## InGaZnO4 (amorphous), Ga atom (neighbours O at 1.82, 1.82, 1.86 and 1.87 Å; nearest metal Zn at 3.05 Å; 2.47 Å from the defect) at interstitial H (charge +1; as a hydroxyl; nearest metals Ga at 2.5 Å, Zn at 2.5 Å, Zn at 2.5 Å, Zn at 2.6 Å and Ga at 3.0 Å)
DFT-r2SCAN results
remark: not checked against measurements; a learned potential made the glass; without the cell's charged background, about 0.2 eV higher per unit of positive charge; with the core hole its sign may differ
initial-state ΔBE(Ga 1s) vs. the Ga mean in the defect-free film: 0.30 eV
Ga 1s BE shift (initial state only, same atom, defective minus pristine): 0.59 eV